Simulation summary

cubic Y2O3 (Ia-3), vacancy of Y, in its lowest form at each charge by HSE06 hybrid DFT (remark: not checked against measurements) -> defect relaxation volume for q = 0 5.1 Å³
breaking of the silicon-silicon bond in SiH2(OH)-SiH(SiH3)2 (a molecular model of silicon) by liquid water, 3 additional explicit water molecules, pure water, direct pathway without an adduct by DLPNO-CCSD(T)/CBS//B3LYP-D4 plus ωB97M-V/SMD solvation (remark: this method missed its lab check) -> activation free energy at 25 °C (largest rise from the reactants or any earlier minimum) 95.1 kJ/mol, log10 of the pseudo-first-order Eyring rate constant per bond in s⁻¹ at 25 °C in pure water -3.9
wurtzite AlN with Zn on 8.33% of the cation sites and Ta on 4.17% of the cation sites, stress-free, one quasi-random Al42Zn4Ta2N48 cell by DFT-LDA -> piezoelectrically stiffened longitudinal sound velocity along the c axis 9.55 km s⁻¹
H_i in a-Ga2O3, N = 180 atoms, sample 2, EF − E_CBM = 0, with respect to ½H2 by HISS (remark: a learned potential made the glass; not checked against measurements) -> defect formation energy at the lowest-energy site, q = +1 0.38 eV, minimum formation energy across sites in the -1 charge state, excluding non-hydride configurations at -1 -0.64 eV